PBE predicts that neutral interstitial magnesium in Zn₂MgS₂Se (space group P3m1) (24-atom supercell) has a greatest distance moved by any host atom of 2.721 Å.
HSE06@PBE predicts that AuNa₃O (space group Pm3̄m) has a calculated energy band gap of 2.05 eV.
MACE-MPA-0 (machine-learned potential) predicts that PtHfSi₂ (space group Pmc2₁) (remark: doubtful: it relaxed to a cell whose proportions differ from the given one's by over 8%; without LO-TO splitting) has a highest phonon wavenumber at q = 0 (without LO–TO splitting) of 303 cm^-1.
MACE-MPA-0 (machine-learned potential) predicts that NiPdGe (space group P4/nmm) has a heat of formation of -0.46 eV per atom.
LDA gives Ga₄In₃P₂As₅ (space group R3m) (remark: doubtful: it includes the strain energy of another functional's geometry) a heat of formation of -0.24 eV per atom.
PBEsol+D3(BJ) gives BiKF₆ (space group Ia3̄) a calculated largest gap near EF of 5.331 eV and a calculated E_LUMO − E_HOMO of 2.257 eV.
PBE predicts that a film with its surfaces parallel to the (100) planes of Ni₃Pt₂Co (roughly 13 angstroms thick, using the ordered phase's crystallographic axes, outermost platinum atoms replaced by palladium) has a near-Fermi-level density of states (DOS, window half-width ≈ 0.2 eV) of 1.389 states/eV per atom, a DOS spin polarization near EF of -73.80 % and a largest single-site spin moment (m_max) of 2.031 Bohr magnetons.
LDA predicts that arsenic at the selenium position (site 6 of 7) in ordered CdS₀.₁₂₅Se₀.₈₇₅ (space group Pm) (7.14% As doping) has a calculated largest gap near EF of 0.288 eV and a calculated E_LUMO − E_HOMO of 0.000 eV.